Within Vashishta (force field), the (001) surface of α-cristobalite SiO2 [P43212] (8.8 Å film) is found to have an E_surf of 0.3 J m-2. As measured, SiO2 (amorphous) has a mean surface energy of 0.27 J/m² (surface enthalpy).